{"formula": "the second transition state in the aqueous cleavage of the Al-N bond of AlCl2(H2O)-NH2 (a cluster model of AlN) by HF", "case": "3 further explicit waters, etchant at 1 mol/L, a path on which the metal first binds the new group; at this point: Al-N breaks and H transfer", "xc": "B3LYP-D4/C-PCM", "length of the Al–N bond to the leaving group [Å]": 2.868, "magnitude of the imaginary vibrational frequency [cm⁻¹]": 170}